First-principles data

1. brookite TiO2 (Pbca), -1.5% biaxial strain in the (100) plane: SevenNet-0 (machine-learned potential) lowest zone-centre optic mode frequency (negative when imaginary) 105.7 1/cm
2. MgGeN2 (R3m): LDA (remark: doubtful) lowest zone-centre optic mode frequency (negative when imaginary) 164.2 1/cm
3. Cu2ZnSnO4 (P-3m1): MACE-MPA-0 (machine-learned potential) lowest zone-centre optic mode frequency (negative when imaginary) 41.16 1/cm
4. In3P2As (P3m1): PBE lowest zone-centre optic mode frequency (negative when imaginary) 37.67 1/cm
5. Nb6AlSiC4 (P-6m2): PET-MAD-S 1.6 (machine-learned potential) lowest zone-centre optic mode frequency (negative when imaginary) 74.88 1/cm
6. SrMgTi2O6 (I4mm): SevenNet-0 (machine-learned potential) lowest zone-centre optic mode frequency (negative when imaginary) -82.57 1/cm
7. Pb3SnS2Te2 (P4/mmm): PET-OMat-S (machine-learned potential) lowest zone-centre optic mode frequency (negative when imaginary) -123.3 1/cm
8. YLu3Ni4Sb4 (P-43m), at 9 gigapascals: MACE-MPA-0 (machine-learned potential) lowest zone-centre optic mode frequency (negative when imaginary) 89.19 1/cm
9. BaSrZr2O6 (Imm2): MACE-MPA-0 (machine-learned potential) lowest zone-centre optic mode frequency (negative when imaginary) -35.55 1/cm
10. cinnabar-type HgO, -1.5% (0001) biaxial strain: PBE+D3(BJ) lowest zone-centre optic mode frequency (negative when imaginary) 37.15 1/cm
11. hexagonal Na3Sb (P63/mmc), -1.2% biaxial strain in the (11-20) plane: SevenNet-l3i5 (machine-learned potential) lowest zone-centre optic mode frequency (negative when imaginary) 38.63 1/cm
12. CoZnTe2 (R-3m): PBE lowest zone-centre optic mode frequency (negative when imaginary) 64.01 1/cm